First-principles data

Formula; Symmetry; System; Functional; Remark; Formation energy from the elements [eV per atom]; observed
FeMgNa2F7; #74; -; PBE+U; -; -3.2; -
GST124; #160; -; rev-vdW-DF2; -; -0.1; GeSb2Te4 (phase not stated): formation enthalpy -92 kJ/mol, or -0.136 eV/atom
AgSrSeF; #129; -; r2SCAN; doubtful: it includes the strain energy of another functional's geometry; -2.3; -
MoZrPBr; #25; -; r2SCAN; doubtful: it includes the strain energy of another functional's geometry; -0.7; -
Ni3IrSi4; #26; -; r2SCAN; -; -0.5; -
TaNb2Si6; C222; -; r2SCAN+rVV10; doubtful: it includes the strain energy of another functional's geometry; -0.5; -
RbNaO; P4/nmm; -; PBEsol; -; -0.8; -
TaBiCa2O6; #123; -; PBE; -; -2.1; -
MnEuSb2; #139; -; PBE; not the ground state; -0.5; -
SMoO6; #11; -; PBEsol; -; -1.2; -
ordered Sn0.5Ge0.5Se; #123; -; PET-MAD-S 1.6 (machine-learned potential); -; -0.2; -
ZnZr3N; #63; -; PET-OMat-S (machine-learned potential); -; -0.9; -
Ge3Si; P3m1; -; rSCAN; doubtful: it includes the strain energy of another functional's geometry; 0.0; -
ordered AlP0.5As0.5; #115; -; PET-OMAD-S (machine-learned potential); -; -0.5; -
CuNiGe2; #58; -; PET-OMat-S (machine-learned potential); -; -0.1; -
In2Ga3AlP6; Cm; -; SCAN; doubtful: it includes the strain energy of another functional's geometry; -0.4; -
ordered SrAgSi0.5Ge0.5; #25; -; PBEsol; -; -0.4; -
Zr2SnBaO6; #38; -; PBEsol; -; -2.9; -
NaYBi6; P4/mmm; -; PBEsol; -; -0.3; -
alpha-bismuth monoiodide; -; initial space group C2/m, form 2; PET-OMat-S (machine-learned potential); doubtful: it includes the strain energy of another functional's geometry; -0.3; -
Ag2TmB2C; #139; -; PBE; -; 0.0; -
SnBaS3; #74; -; vdW-DF2; doubtful: it includes the strain energy of another functional's geometry; -1.2; -
Cu2AgNi; #160; -; r2SCAN; doubtful: it includes the strain energy of another functional's geometry; 0.2; -
ordered AlP0.25As0.75; #6; -; PET-OMAD-S (machine-learned potential); -; -0.5; -
barium zirconium selenide; #194; -; PBE; doubtful: it includes the strain energy of another functional's geometry; -1.6; -
ordered SnS0.25Te0.75; #6; -; revTPSS; doubtful: it includes the strain energy of another functional's geometry; -0.3; -
tungsten trisulfide; #127; -; PET-OMat-S (machine-learned potential); doubtful: it relaxed to a cell whose proportions differ from the given one's by over 8%; -0.2; -
α-NiS; P63/mmc; started as P63mc; MACE-MPA-0 (machine-learned potential); -; -0.3; formation enthalpy -92.8 kJ/mol, or -0.481 eV/atom (NiAs type, 298 K)
Ge2Ga2Se5; #164; -; LDA; doubtful: it includes the strain energy of another functional's geometry; -0.3; -
Ga8P3NAs4; #160; -; PBE+D3(BJ); doubtful: it includes the strain energy of another functional's geometry; -0.2; -
MnZnF5; #15; -; PBE+U; -; -2.7; -
ordered Al0.5Ga0.5N; #156; -; PET-MAD-S 1.6 (machine-learned potential); -; -1.2; -